Computed values

Ca4Ag3F12 (Im-3) was studied in r2SCAN meta-GGA, where its mean Ag Bader volume equals 18.9 Å3, its mean Ca Bader volume equals 11.7 Å3 and its mean F Bader volume equals 15.8 Å3. Within r²SCAN+rVV10, C2H8Cl3CuN (C2/c) is found to have a mean N Bader volume of 10.3 Å3, a mean H Bader volume of 5.4 Å3, a mean Cu Bader volume of 11.7 Å3, a mean C Bader volume of 9.6 Å3 and a mean Cl Bader volume of 29.5 Å3. Within r2SCAN meta-GGA, cubic Mn₃Fe₂ (P4₁32) is found to have a mean Mn Bader volume of 13.1 Å3 and a mean Fe Bader volume of 13.2 Å3. Within r2SCAN meta-GGA, HfTiSi2 (P21/m) is found to have a mean Hf Bader volume of 14.2 Å3, a mean Ti Bader volume of 11.0 Å3 and a mean Si Bader volume of 19.2 Å3. Within r2SCAN meta-GGA, tetragonal BaPt₂GaGe (P4/nmm) is found to have a mean Ba Bader volume of 23.8 Å3, a mean Pt Bader volume of 24.7 Å3, a mean Ga Bader volume of 15.3 Å3 and a mean Ge Bader volume of 16.8 Å3. LaNi2Ga3 (P6/mmm) was studied in r2SCAN meta-GGA, where its mean La Bader volume equals 21.1 Å3, its mean Ni Bader volume equals 14.3 Å3 and its mean Ga Bader volume equals 16.3 Å3. cubic V₃PtC (Pm3̄m) was studied in r2SCAN meta-GGA, where its mean V Bader volume equals 9.4 Å3, its mean Pt Bader volume equals 23.6 Å3 and its mean C Bader volume equals 10.5 Å3. cubic Sc₆Ni₁₆Al₇ (Fm3̄m) was studied in r2SCAN meta-GGA, where its mean Sc Bader volume equals 11.5 Å3, its mean Ni Bader volume equals 17.3 Å3 and its mean Al Bader volume equals 6.7 Å3. Within r2SCAN meta-GGA, tetragonal Ba₂CaAu₂ (P4/mbm) is found to have a mean Ba Bader volume of 30.4 Å3, a mean Ca Bader volume of 27.5 Å3 and a mean Au Bader volume of 41.8 Å3. CsYbGaS3 (Cmcm) was studied in r²SCAN+rVV10, where its mean Cs Bader volume equals 37.3 Å3, its mean Yb Bader volume equals 15.5 Å3, its mean Ga Bader volume equals 13.1 Å3 and its mean S Bader volume equals 32.6 Å3. Within r2SCAN meta-GGA, monoclinic Sc₄Ti₂N₃S₃ (C2/c) is found to have a mean Sc Bader volume of 9.4 Å3, a mean Ti Bader volume of 9.5 Å3, a mean N Bader volume of 14.0 Å3 and a mean S Bader volume of 21.2 Å3. Within r²SCAN+U, monoclinic Na₂CuGaF₇ (C2/c) is found to have a mean Na Bader volume of 8.9 Å3, a mean Cu Bader volume of 8.7 Å3, a mean Ga Bader volume of 6.5 Å3 and a mean F Bader volume of 14.5 Å3. Within r2SCAN meta-GGA, TiTaMoRu (P4mm) is found to have a mean Ti Bader volume of 9.9 Å3, a mean Ta Bader volume of 14.3 Å3, a mean Mo Bader volume of 18.6 Å3 and a mean Ru Bader volume of 19.7 Å3. Within r2SCAN meta-GGA, tetragonal Sc₂VIr₅B₂ (P4/mbm) is found to have a mean Sc Bader volume of 9.4 Å3, a mean V Bader volume of 9.3 Å3, a mean Ir Bader volume of 18.7 Å3 and a mean B Bader volume of 6.5 Å3. monoclinic K₂Co(HPO₃)₂·2H₂O (C2/m) was studied in r²SCAN+U, where its mean K Bader volume equals 19.6 Å3, its mean Co Bader volume equals 9.3 Å3, its mean H Bader volume equals 5.1 Å3, its mean P Bader volume equals 3.7 Å3 and its mean O Bader volume equals 16.7 Å3. monoclinic In₁₅SnO₂₄ (C2) was studied in r2SCAN meta-GGA, where its mean In Bader volume equals 12.5 Å3, its mean Sn Bader volume equals 11.1 Å3 and its mean O Bader volume equals 13.7 Å3. triclinic K₃Fe₂Br₈ (P1̄) was studied in r²SCAN+U+rVV10, where its mean K Bader volume equals 23.2 Å3, its mean Fe Bader volume equals 13.1 Å3 and its mean Br Bader volume equals 41.6 Å3. Within r2SCAN meta-GGA, rhombohedral Hf₃Cu₂Al₇ (R3̄m) is found to have a mean Hf Bader volume of 17.2 Å3, a mean Cu Bader volume of 23.3 Å3 and a mean Al Bader volume of 13.5 Å3. Within r2SCAN meta-GGA, FeCoSi (P-62m) is found to have a mean Fe Bader volume of 10.8 Å3, a mean Co Bader volume of 11.8 Å3 and a mean Si Bader volume of 11.6 Å3. Within r²SCAN+U, monoclinic HgPuO₄ (P2₁/c) is found to have a mean Hg Bader volume of 23.7 Å3, a mean Pu Bader volume of 14.5 Å3 and a mean O Bader volume of 15.3 Å3. monoclinic NiCo(PO₄)₂ (P2₁/m) was studied in r²SCAN+U, where its mean Ni Bader volume equals 8.2 Å3, its mean Co Bader volume equals 7.9 Å3, its mean P Bader volume equals 2.8 Å3 and its mean O Bader volume equals 13.5 Å3. Within r2SCAN meta-GGA, monoclinic CsAg(SeO₄)₂ (C2/m) is found to have a mean Cs Bader volume of 36.2 Å3, a mean Ag Bader volume of 15.7 Å3, a mean Se Bader volume of 8.2 Å3 and a mean O Bader volume of 16.1 Å3. Within r²SCAN+rVV10, triclinic C₃₀H₂₄O₄P₂ (P1̄) is found to have a mean C Bader volume of 11.4 Å3, a mean H Bader volume of 6.5 Å3, a mean P Bader volume of 4.2 Å3 and a mean O Bader volume of 17.2 Å3. Within r²SCAN+rVV10, monoclinic C₁₄H₆S₄ (C2/c) is found to have a mean C Bader volume of 10.4 Å3, a mean H Bader volume of 6.8 Å3 and a mean S Bader volume of 25.9 Å3.